Calculated properties

Within DFT-HSE06, K2Bi2PaS6 [C2/m, No. 12] is found to have a theoretical E_g (direct) of 2.12 eV.
Within r²SCAN+rVV10, C2H5N9Te [P2_1/c, No. 14] is found to have a theoretical E_g (direct) of 2.81 eV and a theoretical band gap in the presence of spin-orbit coupling of 2.76 eV.
RbNa2LiCl4 [Cmcm, No. 63] was studied in DFT-HSE06, where its theoretical E_g (direct) equals 6.56 eV and its theoretical band gap in the presence of spin-orbit coupling equals 6.54 eV.
KHTeO3 [P-1, No. 2] was studied in DFT-r2SCAN, where its theoretical E_g (direct) equals 4.01 eV and its theoretical band gap in the presence of spin-orbit coupling equals 3.76 eV.
Within DFT-r2SCAN, Li3SrVN3 [R-3, No. 148] is found to have a theoretical E_g (direct) of 2.59 eV.
Gd4Si3S12 [P2_1/c, No. 14] was studied in DFT-HSE06, where its theoretical E_g (direct) equals 3.32 eV.
Na2SmBiS4 [P2/m, No. 10] was studied in DFT-HSE06 (remark: 4f levels left out), where its theoretical E_g (direct) equals 2.87 eV.
Within DFT-HSE06, C13H14BN3O [P1, No. 1] is found to have a theoretical E_g (direct) of 5.77 eV and a theoretical band gap in the presence of spin-orbit coupling of 5.71 eV.
Within r²SCAN+rVV10, NaSrPuCl6 [P-31c, No. 163] is found to have a theoretical E_g (direct) of 1.14 eV and a theoretical band gap in the presence of spin-orbit coupling of 0.98 eV.
GeSeS [P2_1/c, No. 14] was studied in DFT-HSE06, where its theoretical E_g (direct) equals 2.94 eV and its theoretical band gap in the presence of spin-orbit coupling equals 2.59 eV.
C8H8S4 [P2_1/c, No. 14] was studied in r²SCAN+rVV10, where its theoretical E_g (direct) equals 2.05 eV.
C20H8F10O4 [P-1, No. 2] was studied in DFT-HSE06, where its theoretical E_g (direct) equals 3.44 eV and its theoretical band gap in the presence of spin-orbit coupling equals 3.25 eV.